Simulation summary

We ran r²SCAN+D3(BJ) on Sc4Ga3Si5 (Cm, #8) and found that its volume is 17 Å³ per atom.
We ran r2SCAN meta-GGA on Au3TaSe4 (P-43m, #215) and found that its volume is 28 Å³ per atom.
We ran WC on Lu3Zr (Pm-3m, #221) (in the unit cell of Sc3Zr) and found that its density of states within about 0.2 eV of the Fermi level is 1.154 states/eV per atom and its mean Fermi velocity is 3.115 10⁵ m/s.
When ordered Cs0.5K0.5AlPb (P4mm, #99) is calculated with r2SCAN meta-GGA (remark: without LO-TO splitting), the highest zone-center phonon frequency is 252 cm⁻¹.
We ran r2SCAN meta-GGA on ordered CdSe0.6Te0.4 (Imm2, #44) ((010)-plane biaxial strain: -0.8%) and found that its energy relative to the unstrained cell is 0.882 meV/atom and its mean in-plane stress, positive in tension is -0.568 GPa.
When GaAl4BAs6 (Cm, #8) (in the unit cell of GaAl4BP6) is calculated with LC-ωPBE, the computed band gap is 5.8 eV.
We ran rev-vdW-DF2 on PtO2 (P63mc) (-1% biaxial strain in the (0001) plane) and found that its energy relative to the unstrained cell is 3.246 meV/atom and its mean in-plane stress, positive in tension is -4.180 GPa.
When MnTlSn (I4mm, #107) is calculated with sX-LDA, the computed band gap is 0.0 eV.
We ran GGA-PBEsol on FrRb2TaO4 (I-42m, #121) (+2% biaxial strain parallel to (001), zero out-of-plane strain) (remark: without LO-TO splitting) and found that its highest zone-center phonon frequency is 810 cm⁻¹.
We ran r2SCAN meta-GGA on Sn5Te (C2/m, #12) (remark: without LO-TO splitting) and found that its highest zone-center phonon frequency is 93 cm⁻¹.
When WTi3C4 (I4/mmm) is calculated with mBEEF, the volume is 10 Å³ per atom.
We ran r2SCAN meta-GGA on ScInN2 (Cm) (remark: doubtful) and found that its hole mass (harmonic mean over directions) is 0.698 m_e.
When ScTlSe2 (P63/mmc, #194) is calculated with optB88-vdW (remark: doubtful: it includes the strain energy of another functional's geometry), the formation energy is -1.4 eV per atom.
When MoReSi (P-62m) is calculated with BEEF-vdW, the density of states within about 0.2 eV of the Fermi level is 0.538 states/eV per atom.
When LaTaN2S (P4mm) is calculated with GGA-PBEsol (remark: without LO-TO splitting), the highest zone-center phonon frequency is 593 cm⁻¹.
We ran GGA-PBEsol on B6P (R-3m, #166) (under an applied pressure of 5 GPa) and found that its hole mass (harmonic mean over directions) is 0.726 m_e.
When SrLaAg2Ga2 (P-3m1, #164) is calculated with HISS+SOC, the density of states within about 0.2 eV of the Fermi level is 0.605 states/eV per atom.
When ZnInGa3 (Cm, #8) is calculated with OFR2, the volume is 19 Å³ per atom.
When MgCd2S3 (I-4m2, #119) is calculated with HSE06 hybrid DFT, the computed band gap is 2.8 eV.
When ordered CaGaAlSe3.5S0.5 (Pm, #6) is calculated with r2SCAN meta-GGA (remark: doubtful), the hole mass (harmonic mean over directions) is 1.137 m_e.
We ran r²SCAN+SOC on HgHf2Ti (P4/mmm, #123) and found that its mean Fermi velocity is 2.540 10⁵ m/s.
We ran PET-MAD-S 1.6 (machine-learned potential) on In5P3AsSb (Cm) (+0.75% biaxial strain in the (001) plane) (remark: without LO-TO splitting) and found that its highest zone-center phonon frequency is 318 cm⁻¹.
When In4GaPAs4 (R3m) is calculated with GGA-PBEsol, the shear modulus (Hill average) is 29.07 GPa, the Young's modulus (Hill average) is 75.00 GPa, the elastic constant C11 is 102.9 GPa, the elastic constant C12 is 40.05 GPa, the elastic constant C13 is 33.85 GPa and the elastic constant C33 is 114.1 GPa.
We ran PET-MAD-S 1.6 (machine-learned potential) on ordered Cs0.5Na0.5I (P4/nmm, #129) and found that its formation energy is -1.7 eV per atom.